We ran ωB97M-V//r2SCAN+rVV10 on the reaction O-Ni(C5H5)* + NH3 → O-Ni(NH2)* + CpH (co-reactant's ligand exchange; following O-H* + NiCp2 → O-Ni(C5H5)* + CpH; the grafted Ni is bonded to one O of the surface) on silanol-terminated SiO₂(101) in the α-cristobalite structure, αOH = 4.9 OH/nm² (single silanols only) (periodic surface cell, 1.63 nm²) (remark: r2SCAN+rVV10 missed its lab check on barriers) and found that its Ea from the adsorbed state is 2.27 eV, its saddle-point energy relative to the separated reactants is 1.22 eV, its backward barrier from the adsorbed products is 0.58 eV and its overall activation energy, largest rise from any state to a later one, with desorption included is 2.37 eV.